Simulation summary

Task: estimate the Boltzmann equation in r²SCAN result for Li2GeS3 [Imm2, orthorhombic] (temperature: 300).
Answer: average lattice thermal conductivity at 300 K from the Boltzmann transport equation with r2SCAN 12.17 W m⁻¹ K⁻¹

In the lab, AgGaS2 (I-42d) shows a thermal conductivity of 0.015 W/(cm K) (chalcopyrite).
Q: What does Boltzmann equation in r²SCAN give for chalcopyrite AgGaS2 [I-42d] (temperature: 300)?
A: The average lattice thermal conductivity at 300 K from the Boltzmann transport equation with r2SCAN is 1.04 W m⁻¹ K⁻¹, the κ_lat along the lowest-conductivity axis (T = 300 K, BTE, r²SCAN) is 0.93 W m⁻¹ K⁻¹ and the lattice thermal conductivity anisotropy ratio κ_max/κ_min at 300 K (BTE, r2SCAN) is 1.18.

Task: estimate the Boltzmann equation in r²SCAN result for hexagonal Li2O2 (temperature: 300, grain: 5).
Answer: average lattice thermal conductivity at 300 K from the Boltzmann transport equation with r2SCAN 6.73 W m⁻¹ K⁻¹, κ_lat along the lowest-conductivity axis (T = 300 K, BTE, r²SCAN) 5.65 W m⁻¹ K⁻¹, lattice thermal conductivity anisotropy ratio κ_max/κ_min at 300 K (BTE, r2SCAN) 1.29, r2SCAN BTE mode-averaged phonon linewidth normalized by frequency at 300 K 4.0 %, fraction of the phonon thermal conductivity carried by interband tunneling at 300 K (r2SCAN BTE) 8 % and average lattice thermal conductivity at 300 K for a grain size of 5 nm (BTE, r2SCAN) 3.37 W m⁻¹ K⁻¹

Task: estimate the Boltzmann equation in r²SCAN result for BeSc2S4 [Fd-3m, cubic] (temperature: 300, grain: 50).
Answer: average lattice thermal conductivity at 300 K from the Boltzmann transport equation with r2SCAN 9.79 W m⁻¹ K⁻¹ and r2SCAN κ_ph at 300 K for a crystallite size of 50 nm 4.7 W m⁻¹ K⁻¹

Task: estimate the Boltzmann equation in r²SCAN+rVV10 result for RaNiS2 [Cmcm].
Answer: average lattice thermal conductivity at 300 K from the Boltzmann transport equation with r2SCAN 2.93 W m⁻¹ K⁻¹

Q: What does Boltzmann equation in r²SCAN give for Lu2Zn3P4 [P63/mmc] (temperature: 300)?
A: The average lattice thermal conductivity at 300 K from the Boltzmann transport equation with r2SCAN is 6.61 W m⁻¹ K⁻¹, the lowest directional κ_L at 300 K (r2SCAN) is 2.61 W m⁻¹ K⁻¹, the lattice thermal conductivity anisotropy κ_max/κ_min at 300 K (r2SCAN) is 3.3, the average frequency-normalised phonon broadening at 300 K at the r2SCAN level is 1.9 % and the fraction of the phonon thermal conductivity carried by interband tunneling at 300 K (r2SCAN BTE) is 2 %.

Q: What does Boltzmann equation in r²SCAN give for Bi6MoO12 [R-3, rhombohedral] (temperature: 300)?
A: The average lattice thermal conductivity at 300 K from the Boltzmann transport equation with r2SCAN is 1.23 W m⁻¹ K⁻¹.

Q: What does Boltzmann equation in r²SCAN give for KSbTeO6 [P312] (temperature: 300)?
A: The average lattice thermal conductivity at 300 K from the Boltzmann transport equation with r2SCAN is 8.30 W m⁻¹ K⁻¹.

Q: What does Boltzmann equation in r²SCAN give for Na2ZnSiO4 [Pc, monoclinic] (temperature: 300)?
A: The average lattice thermal conductivity at 300 K from the Boltzmann transport equation with r2SCAN is 5.30 W m⁻¹ K⁻¹, the lowest directional κ_L at 300 K (r2SCAN) is 4.15 W m⁻¹ K⁻¹, the lattice thermal conductivity anisotropy κ_max/κ_min at 300 K (r2SCAN) is 1.6, the average frequency-normalised phonon broadening at 300 K at the r2SCAN level is 2.5 % and the fraction of the phonon thermal conductivity carried by interband tunneling at 300 K (r2SCAN BTE) is 7 %.

Task: estimate the Boltzmann equation in r²SCAN+rVV10 result for TiMoS5 [Pmn21] (temperature: 300).
Answer: average lattice thermal conductivity at 300 K from the Boltzmann transport equation with r2SCAN 9.90 W m⁻¹ K⁻¹, κ_lat along the lowest-conductivity axis (T = 300 K, BTE, r²SCAN) 0.54 W m⁻¹ K⁻¹, lattice thermal conductivity anisotropy ratio κ_max/κ_min at 300 K (BTE, r2SCAN) 28.59, r2SCAN BTE mode-averaged phonon linewidth normalized by frequency at 300 K 3.3 % and fraction of the phonon thermal conductivity carried by interband tunneling at 300 K (r2SCAN BTE) 2 %

Q: What does Boltzmann equation in r²SCAN+rVV10 give for RaZnAsF [P4/nmm] (temperature: 300)?
A: The average lattice thermal conductivity at 300 K from the Boltzmann transport equation with r2SCAN is 3.92 W m⁻¹ K⁻¹.

Q: What does Boltzmann equation in r²SCAN give for SrPb4Er4Se11 [C2/m, monoclinic] (temperature: 300)?
A: The average lattice thermal conductivity at 300 K from the Boltzmann transport equation with r2SCAN is 0.82 W m⁻¹ K⁻¹, the κ_lat along the lowest-conductivity axis (T = 300 K, BTE, r²SCAN) is 0.52 W m⁻¹ K⁻¹, the lattice thermal conductivity anisotropy ratio κ_max/κ_min at 300 K (BTE, r2SCAN) is 2.45, the r2SCAN BTE mode-averaged phonon linewidth normalized by frequency at 300 K is 3.1 % and the fraction of the phonon thermal conductivity carried by interband tunneling at 300 K (r2SCAN BTE) is 20 %.

Task: estimate the Boltzmann equation in r²SCAN result for CaBeB2O5 [P2_1/c, monoclinic] (temperature: 300).
Answer: average lattice thermal conductivity at 300 K from the Boltzmann transport equation with r2SCAN 3.73 W m⁻¹ K⁻¹, lowest directional κ_L at 300 K (r2SCAN) 2.20 W m⁻¹ K⁻¹, lattice thermal conductivity anisotropy κ_max/κ_min at 300 K (r2SCAN) 2.4, average frequency-normalised phonon broadening at 300 K at the r2SCAN level 1.7 % and fraction of the phonon thermal conductivity carried by interband tunneling at 300 K (r2SCAN BTE) 14 %

Task: estimate the Boltzmann equation in r²SCAN result for Sr3UO6 [P21/c] (temperature: 300).
Answer: average lattice thermal conductivity at 300 K from the Boltzmann transport equation with r2SCAN 1.49 W m⁻¹ K⁻¹

Task: estimate the Boltzmann equation in r²SCAN+rVV10 result for ZrNI [R-3m, rhombohedral] (temperature: 300).
Answer: average lattice thermal conductivity at 300 K from the Boltzmann transport equation with r2SCAN 11.34 W m⁻¹ K⁻¹

Task: estimate the Boltzmann equation in r²SCAN+rVV10 result for PbTmBiS4 [Pnma, orthorhombic] (temperature: 300).
Answer: average lattice thermal conductivity at 300 K from the Boltzmann transport equation with r2SCAN 1.00 W m⁻¹ K⁻¹, κ_lat along the lowest-conductivity axis (T = 300 K, BTE, r²SCAN) 0.64 W m⁻¹ K⁻¹, lattice thermal conductivity anisotropy ratio κ_max/κ_min at 300 K (BTE, r2SCAN) 2.39, mean fractional phonon linewidth ⟨Γ/ω⟩ at T = 300 K from vdW-corrected r²SCAN 4.5 % and proportion of κ_lat due to interband phonon tunnelling at 300 K (r2SCAN with vdW interactions) 21 %